When Zn5In2Te8 (I-4m2) is calculated with r2SCAN+rVV10, the formation energy from the elements is -0.49 eV atom⁻¹.
When Rb3LaDy2Te6 (C2/m) is calculated with r2SCAN+rVV10, the formation energy from the elements is -1.68 eV atom⁻¹.
When LaPdO3 (R-3c) is calculated with DFT (r2SCAN), the formation energy from the elements is -2.13 eV atom⁻¹.
When Cs2MgGeBr6 (Fm-3m) is calculated with r2SCAN+rVV10, the formation energy from the elements is -1.54 eV atom⁻¹.